Computed values

[TASK] tetragonal BeTa2 (space group I4/mcm, No. 140) (remark: not checked against measurements): product ρλ of resistivity and mean free path (constant mean free path, along a) = 14.3 ×10⁻¹⁶ Ω m², product ρλ of resistivity and mean free path (constant mean free path, along c) = 9.57 ×10⁻¹⁶ Ω m², product ρλ of resistivity and mean free path (constant mean free path, averaged over directions) = 12.3 ×10⁻¹⁶ Ω m²
[RPBE//rev-vdW-DF2] Rh(C2H4)2(acac)(ads) → Rh(C2H4)2(ads) + acac(ads) on Rh(111), acac: acetylacetonate (remark: it probably has a faster way to split; the reactant is unbound in this method, so this means little): activation barrier from the adsorbed reactant = 0.38 eV
[PBEsol ΔSCF on HSE06 geometries] pseudomorphic Al0.25Ga0.75N/GaN(0001), Al atom (bonded to 1 H at 1.77 Å and 4 N at 1.92 to 2.00 Å; bonded to the added H; 4.2 Å into the Al0.25Ga0.75N from the interface at the Ga face (0001) of GaN) at interstitial H (charge -1; 4.8 Å into the Al0.25Ga0.75N from the interface at the Ga face (0001) of GaN) in a stack (remark: atoms' shifts narrowly missed their lab check; one small model of the interface; the alloy is an ordered stand-in; the frozen core made Al's shifts 12% off in test molecules): core-level Al 2p binding-energy shift (relative to the mean line inside the Al0.25Ga0.75N without the defect) = -0.58 eV, initial-state part of the Al 2p shift (relative to the mean line inside the Al0.25Ga0.75N without the defect) = -0.49 eV, final-state (screening) part of the Al 2p shift (relative to the mean line inside the Al0.25Ga0.75N without the defect) = -0.09 eV
[r2SCAN-D4//ωB97X-D3(BJ)] MoO⁻ + Cl dissociation channel of electron attachment to an isolated MoOCl molecule (remark: not checked against measurements; a ground state's spin is unsure): thermochemical threshold energy at 0 K = 3.84 eV
[r2SCAN-D4/SMD//B3LYP-D4] hydrolysis of the In–P bond in the InP cluster model In(OH)2(H2O)-PH2 by H2O in aqueous solution, hydrolysis in pure H₂O, 4 explicit waters in addition to the reactants (remark: this method missed its lab check; no saddle was found, so a constrained structure stands in for it; includes the metal's uptake of water; the metal may hold too few waters): Gibbs energy of the second transition state relative to the separated reactants (In-P breaks, 25 °C) = 105.2 kJ/mol
[HSE06 on r2SCAN geometries] am-Ga2O3, Ga atom (neighbours O at 1.84, 1.87, 1.91, 2.05 and 2.08 Å; nearest metal Ga at 2.97 Å; 3.73 Å from the defect) at an O vacancy (charge +1; the missing O was bonded to 3 Ga; nearest metals Ga at 1.7 Å, Ga at 1.7 Å, Ga at 1.8 Å, Ga at 3.7 Å and Ga at 3.7 Å) (remark: a learned potential made the glass; this form is never the stable one in HSE06): net s spin on the atom (in its PAW sphere) = 0.002 electrons, net p spin on the atom (in its PAW sphere) = 0.004 electrons, net d spin on the atom (in its PAW sphere) = 0.002 electrons
[r2SCAN+rVV10] SiMe3(NMe2) adsorbed on Si(100)-(2×1), with one H on each dimer atom, non-dissociative adsorption, θ = 0.85 nm⁻²: deformation energy of the surface = 0.00 eV, deformation energy of the adsorbate = 0.03 eV, interaction energy of the deformed adsorbate and surface = -0.47 eV, nonlocal dispersion term of the adsorption energy = -0.35 eV
[HSE06 on r2SCAN+rVV10 geometries] polar orthorhombic ZrO2 with Si substituting for 6.25% of the cations, film constrained in plane to the (001) net of the polar phase, biaxially strained by 0%, own lowest-energy orientation, alloy modeled by one Zr30Si2O64 SQS (remark: not checked against measurements): energy relative to the monoclinic film = 39.6 meV per formula unit
[r2SCAN+rVV10] polar o-phase (Pca21) HfO2 (110) film with 8 layers of metal ions and vacuum on both sides, polarization axis c, +3% applied biaxial strain, adsorbate-free (remark: not checked against measurements): spacing between cation layers 1 and 2 (counted from the surface, mean of both faces) = 1.207 Å, spacing between cation layers 2 and 3 (counted from the surface, mean of both faces) = 2.229 Å, spacing between cation layers 3 and 4 (counted from the surface, mean of both faces) = 1.410 Å, spacing between cation layers 4 and 5 (counted from the surface, mean of both faces) = 2.127 Å
[r2SCAN+rVV10] 3R-MoS2, Cr in an interstitial position (Cr_i): Bader charge of the Cr atom (defect charge +2) = 1.30 e, Bader charge of the Cr atom (defect charge +1) = 1.17 e, Bader charge of the Cr atom (defect charge 0) = 1.15 e
[rev-vdW-DF2] HCOO on the (111) surface of molybdenum (remark: this method missed its lab check): formation energy (against H2O(g), CH4(g) and H2(g)) = -0.25 eV
[transition-state theory on r2SCAN+rVV10] amorphous SiO2 with 4.1 OH/nm², reaction O-H* + MoO2Cl2 → O-MoO2Cl* + HCl at a full inhibitor layer of (3-aminopropyl)triethoxysilane (bound by APTES + H* → SiC7H18NO2* + C2H6O; 1.4 per nm²), less one molecule per cell,, A = 1.45 nm², P = 10 Pa (remark: not checked against measurements; one patch of a glass that a learned potential made; the slab has a lower form; with estimated vibrations): Arrhenius activation energy of the reaction from the adsorbed state (400 °C) = 1.20 eV, log10 of the prefactor of the reaction from the adsorbed state in s⁻¹ (400 °C) = 13.2, log10 of the rate constant of the reaction from the adsorbed state in s⁻¹ (400 °C) = 4.2, log10 of the reverse rate constant in s⁻¹ (400 °C) = 8.9, log10 of the reaction probability per collision (400 °C) = -5.0
[binary-encounter-Bethe (BEB) theory on Hartree-Fock orbitals with an ωB97M-V threshold] gaseous PFCl2, name: dichlorofluorophosphine (remark: not checked against measurements): total electron-impact ionization cross section at 12 eV = 0.147 Å², total electron-impact ionization cross section at 15 eV = 0.909 Å², total electron-impact ionization cross section at 20 eV = 2.94 Å², total electron-impact ionization cross section at 30 eV = 6.05 Å², total electron-impact ionization cross section at 50 eV = 8.77 Å², total electron-impact ionization cross section at 70 eV = 9.44 Å²
[r2SCAN+rVV10] single Cr atom adsorbed on a suspended h-BN monolayer (remark: such values missed their lab check): transition level above valence band (+1/0) = 1.09 eV, transition level relative to the vacuum level (+1/0) = -4.95 eV
[r2SCAN+rVV10//rev-vdW-DF2] L12 Al3Sc (space group Pm-3m, No. 221) (remark: counts from a magnetic state of an element, which rev-vdW-DF2 finds nonmagnetic): harmonic enthalpy of formation at 298 K = -0.493 eV/atom
[HSE06 ΔSCF on r2SCAN+rVV10 geometries] bare Ge(100) slab with p(2×2) dimer buckling, C atom (bonded to 3 H and C; one of 2 alike) of intact adsorbed acetylacetone (enol), surface concentration Γ = 0.78 nm⁻²: core-level C 1s binding energy (from the vacuum level of the adsorbate-free surface, calibrated to one measured line) = 289.46 eV
[one-shot HSE06 on r2SCAN+rVV10 orbitals and geometries] free-standing (111) slab of monoclinic (P21/c) Hf0.5Zr0.5O2 with 5 cation layers, alternating Hf/Zr planes, 1 extra O in peroxide form per face per 49 Å² cell (remark: this method missed its lab check; the k-mesh can miss a band edge): ionisation energy (from the bulk band edge, face with the higher vacuum level) = 8.29 eV, ionisation energy (from the bulk band edge, face with the lower vacuum level) = 8.21 eV
[harmonic transition-state theory on RPBE//rev-vdW-DF2] RuO4* dissociation to RuO3* + O* on CO/Ru(0001) with 7.9 CO species/nm², 1.02 nm² of surface per periodic cell (remark: a bond is so stretched that an adsorbate may be little more than its pieces; an adsorbed state may be short-lived; it may split as it lands; a ligand has nearly left the adsorbed molecule): log10 of the forward rate constant in s⁻¹ (200 °C) = 13.0, log10 of the forward rate constant in s⁻¹ (300 °C) = 13.1, log10 of the forward rate constant in s⁻¹ (400 °C) = 13.1
[transition-state theory on optB88-vdW//r2SCAN+rVV10] amorphous TiO2 with 4.1 OH per nm², tetrakis(dimethylamido)titanium adsorbed on a full inhibitor layer of acetic acid (bound by AcOH + OH* → C2H3O2* + H2O; 4.1 per nm²), less one molecule per cell,, 1.46 nm² cell (remark: not checked against measurements; one patch of a glass that a learned potential made; with estimated vibrations): Arrhenius activation energy of molecular desorption (250 °C) = 0.98 eV, log10 of the rate constant of molecular desorption in s⁻¹ (150 °C) = 7.1, log10 of the rate constant of molecular desorption in s⁻¹ (250 °C) = 9.4, log10 of the rate constant of molecular desorption in s⁻¹ (350 °C) = 10.9
[PBEsol] rock salt GaN with Y on 8.33% of the cation sites, stress-free, one quasi-random Ga44Y4N48 cell (remark: not checked against measurements): lattice constant a = 4.289 Å
[transition-state theory on HSE06-D3(BJ)//r2SCAN+rVV10] amorphous InGaZnO4 with 6.9 OH/nm², reaction O-TaCl4* + H2O → O-TaCl3(OH)* + HCl (co-reactant's ligand exchange; following O-H* + TaCl5 → O-TaCl4* + HCl; the grafted Ta is bonded to one O and one OH of the surface), cell cross-section 1.16 nm² parallel to the surface (remark: r2SCAN+rVV10 missed its lab check on barriers; a higher saddle may lie on the way; one patch of a glass that a learned potential made; other bonds change too): log10 of the rate constant of crossing the barrier in s⁻¹ (from the adsorbed state, 100 °C) = -2.7, log10 of the rate constant of crossing the barrier in s⁻¹ (from the adsorbed state, 200 °C) = 0.9, log10 of the rate constant of crossing the barrier in s⁻¹ (from the adsorbed state, 300 °C) = 3.3, log10 of the rate constant of crossing the barrier in s⁻¹ (from the adsorbed state, 400 °C) = 5.0
[r2SCAN + T-matrix and Boltzmann transport] zinc-blende InP, Cl substitutional on P (ClP), charge +2, defect conc. 1E20 cm-3, w/o free-carrier scattering (remark: this method missed its lab check on dopants that give free carriers): mean phonon-defect scattering rate from the mass change alone (0.5 THz) = 7.7e-05 ns⁻¹, mean phonon-defect scattering rate from the mass change alone (1 THz) = 0.0016 ns⁻¹, mean phonon-defect scattering rate from the mass change alone (1.5 THz) = 0.015 ns⁻¹, mean phonon-defect scattering rate from the mass change alone (2 THz) = 0.069 ns⁻¹, mean phonon-defect scattering rate from the mass change alone (3 THz) = 0.041 ns⁻¹
[PBEsol] AlN (space group P63mc), ordered alloy with Sc on 1 of 4 Al sites, wurtzite structure, neutral Al3ScN4 cell of symmetry P3m1, Sc fills whole (0001) planes, in shear on (10-10) along [-12-10], other stresses relaxed (remark: not checked against measurements; earlier instabilities weren't tested): ideal shear strength (first peak of the true stress) = 11.9 GPa, engineering shear strain at the peak stress = 19.3 %, change in the ideal shear strength from the pure host's = -28.9 %
[rev-vdW-DF2] reaction Ni(Cp)* → Ni(cyclo[CCHCHCHCH])* + H* on Si-terminated NiSi2(111) (remark: this method missed its lab check): activation barrier from the adsorbed reactant = 1.84 eV
[HSE06 on r2SCAN geometries] amorphous In-Zn-O with In:Zn = 2:1, In atom (neighbours O at 2.09, 2.11, 2.13 and 2.58 Å; H at 1.88 Å; nearest metal In at 3.37 Å; 1.88 Å from the defect) at an O vacancy holding one H (charge +1; as H on metal; the missing O was bonded to 3 In; nearest metals In at 2.0 Å, In at 2.1 Å, In at 2.8 Å, In at 3.3 Å and In at 3.7 Å) (remark: such values missed their lab check, which had only other elements; a learned potential made the glass): quadrupole coupling C_Q of ¹¹⁵In = -188 MHz, field-gradient asymmetry η = 0.67
[DD-RSH-CAM] monoclinic O2Zr (space group P2_1/c, No. 14), Fe substitutional on Zr (FeZr) (remark: this method missed its lab check on levels): emission width at 300 K (hole capture at charge -2) = 0.70 eV
[transition-state theory on optB88-vdW//r2SCAN+rVV10] clean tungsten (110) surface, reaction Mo(NMe2)4 → Mo(NMe2)3* + NMe2* (Mo(NMe2)4 = tetrakis(dimethylamido)molybdenum) at a full inhibitor layer of butanethiol (bound by BuSH → C4H9* + S* + ½ H2; 2.7 per nm²), less one molecule per cell,, A = 1.48 nm², P = 10 Pa (remark: not checked against measurements; from a constrained structure, not a true saddle; its electronic state is in doubt; the inhibitors move aside, over an unknown barrier; the top may be a constrained point on the way into the layer; with estimated vibrations): log10 of the net rate per site in s⁻¹, ignoring competing reactions (150 °C) = -8.0, log10 of the net rate per site in s⁻¹, ignoring competing reactions (250 °C) = -6.9, log10 of the net rate per site in s⁻¹, ignoring competing reactions (350 °C) = -6.7
[r2SCAN-D4//ωB97X-D3(BJ)] gas-phase ion-pair formation e⁻ + SnMe3(OSiH3) → SnMe3⁺ + SiH3O⁻ + e⁻ (remark: not checked against measurements): thermochemical threshold energy at 0 K = 7.48 eV
[r2SCAN] amorphous In-Ga-O with In:Ga = 3:1, O atom (bonded to 3 In and 1 Ga; 3.83 Å from the defect) at interstitial H (charge +1; as a hydroxyl; nearest metals In at 2.8 Å, Ga at 2.9 Å, In at 2.9 Å, In at 3.1 Å and In at 3.1 Å) (remark: such values missed their lab check; a learned potential made the glass; includes a lasting rearrangement of the glass): quadrupole coupling C_Q of ¹⁷O = -2.32 MHz, field-gradient asymmetry η = 0.82
[transition-state theory on PBEsol with r2SCAN+rVV10's prefactor] a single Ru adatom on one layer of pseudomorphic Ru on Ir(111) (remark: not checked against measurements; the added element's arrangement is assumed): rate per path of hopping in the easiest direction (25 °C) = 590 s⁻¹, rate per path of hopping in the easiest direction (100 °C) = 53000 s⁻¹, rate per path of hopping in the easiest direction (250 °C) = 9e+06 s⁻¹, rate per path of hopping in the easiest direction (400 °C) = 1.6e+08 s⁻¹
[r2SCAN+rVV10] wz-Ga0.75Sc0.25N with a cation-site Al concentration of 25%, fully relaxed, single Ga24Sc12Al12N48 SQS (remark: not checked against measurements): longitudinal sound speed along c at open circuit = 7.86 km/s
[HSE06-D3(BJ)//r2SCAN+rVV10] otherwise hydrogen-terminated Si(110) surface, reaction B2H6(g) → BH3* + BH3(g) (dissociative adsorption) at two bonded surface atoms (bare Ge and bare Ge), cell cross-section 1.25 nm² parallel to the surface (remark: r2SCAN+rVV10 missed its lab check on barriers; the products lie above the transition state; the saddle covers only part of the step): activation barrier (from the adsorbed state) = 1.01 eV, transition-state energy (relative to the separated reactants) = 0.62 eV, overall barrier (largest rise from any state to a later one, desorption included) = 1.47 eV